C6H6N4O2 (space group P-1, #2), -3% isotropic strain within the (001) plane by HSE06+D3 -> calculated Eg (direct) 3.998 eV, strain energy 1.958 meV per atom, mean in-plane normal stress in the tension-positive convention -0.849 GPa
fcc Ar (space group Fm-3m, #225), under an applied pressure of 6 GPa by sX-LDA -> calculated Eg (direct) 10.41 eV, hole effective mass (harmonic mean over directions) 1.444 m0 [expt.: Ar (solid, Fm-3m) at ambient pressure: band gap = 14.16 eV (4.2 K, exciton absorption series limit)]
SnS2O8 (space group C2/m) by DD-PBE0 -> calculated Eg (direct) 6.706 eV, median ħω of optical transitions 15.44 eV
SrCaSn2O6 (space group P4/mmm, #123), lattice parameters set to BaCaSn2O6 values by evGW0@r²SCAN -> calculated Eg (direct) 3.663 eV